First-principles data

Q: What does transition-state theory on HSE06-D3(BJ)//r²SCAN+rVV10 give for tetrakis(dimethylamido)hafnium adsorbed on a full inhibitor layer of isopropanol (bound by iPrOH + OH* → C3H7O* + H2O; 5.0 per nm²), less one molecule per cell, on a-HfO2 (6.7 OH/nm²) (1.19 nm² of surface per supercell) (remark: not checked against measurements; one patch of a glass that a learned potential made; with estimated vibrations)?
A: The base-10 logarithm of the rate constant for desorption of the intact molecule in s⁻¹ at 150 °C is 11.5 and the base-10 logarithm of the rate constant for desorption of the intact molecule in s⁻¹ at 250 °C is 13.0.

Q: What does transition-state theory on r²SCAN+rVV10 give for H2 adsorbed on TiN(111), with a full layer of O in the places of the next N, and H on one O in three, carrying the product of Ru(chd)(CO)3 → Ru(chd)(CO)2* + CO (0.93 nm² cell) (remark: not checked against measurements)?
A: The Arrhenius parameter E_a of molecular desorption at 250 °C is 0.02 eV, the log10 of the pre-exponential for desorption of the adsorbed molecule without reaction, in s⁻¹, at 250 °C is 12.9, the base-10 logarithm of the rate constant for desorption of the intact molecule in s⁻¹ at 150 °C is 12.7, the base-10 logarithm of the rate constant for desorption of the intact molecule in s⁻¹ at 250 °C is 12.8, the base-10 logarithm of the rate constant for desorption of the intact molecule in s⁻¹ at 350 °C is 12.8 and the base-10 logarithm of the rate constant for desorption of the intact molecule in s⁻¹ at 450 °C is 12.8.

Q: What does ωB97M-V//r²SCAN+rVV10 give for the reaction O-[C3H9Si]* + Mo(MeCp)(CO)2(NO) → O-Mo(CO)2(NO)* + [C3H9Si]MeCp (Mo(MeCp)(CO)2(NO) = dicarbonyl(methylcyclopentadienyl)(nitrosyl)molybdenum) at a full inhibitor layer of (dimethylamino)trimethylsilane (bound by SiMe3(NMe2) + H* → SiC3H9* + C2H7N; 2.8 per nm²) on a-SiO2 (4.1 OH/nm²) (1.45 nm² of surface per supercell) (remark: not checked against measurements; from a constrained structure, not a true saddle; one patch of a glass that a learned potential made; the slab has a lower form)?
A: The ΔE‡ relative to the separated reactants is 3.53 eV and the E_a from the adsorbed state is 4.21 eV.